transition-state theory on rev-vdW-DF2//r2SCAN+rVV10 run on α-cristobalite SiO2(101) with 4.9 single silanols per nm², reaction O-AlMeCl* + OH → O-AlCl(OH)* + Me (ligand's substitution by a radical; following O-H* + AlMe2Cl → O-AlMeCl* + CH4; the grafted Al is bonded to one O and one OH of the surface), 1.63 nm² cell (remark: not checked against measurements; a barrierless path may exist; the saddle may be that of another motion; the surface has already gained unpaired spins) finished: log10 of the rate constant of crossing the barrier in s⁻¹ (from the adsorbed state, 100 °C) = 8.9, log10 of the rate constant of crossing the barrier in s⁻¹ (from the adsorbed state, 200 °C) = 9.3, log10 of the rate constant of crossing the barrier in s⁻¹ (from the adsorbed state, 300 °C) = 9.6, log10 of the rate constant of crossing the barrier in s⁻¹ (from the adsorbed state, 400 °C) = 9.8
RPBE on rescaled PBEsol geometries run on Ni (space group Fm-3m, No. 225), suspended 0.73 nm diameter [100]-oriented nanowire, 14 atoms in one repeat length (remark: this method missed its lab check on elements' work functions) finished: work function = 4.24 eV
DD-RSH-CAM run on monoclinic HfO2 (space group P21/c, No. 14), Pb_Hf defect (remark: a further charge may be stable) finished: highest stable charge = 0.00 e, lowest stable charge = -2 e
harmonic transition-state theory on r2SCAN+rVV10//rev-vdW-DF2 run on Ta(CH3)3Cl2* dissociation to Ta(CH3)3Cl* + Cl* on the (10-12) face of Si-terminated TaSi2 carrying 6.5 CH3 per nm², slab cell with a surface area of 1.53 nm² (remark: the same calculation in rev-vdW-DF2 missed its lab check on clean surfaces' barriers; the saddle has no imaginary mode on a rigid slab; the surface itself rearranges; the layer rearranges into a higher form than its reference, and a lower one may exist; may be too fast, as any rise to the separated fragments isn't counted) finished: log10 of the reaction probability per collision from the gas (300 °C, if the layer doesn't block it) = -22.0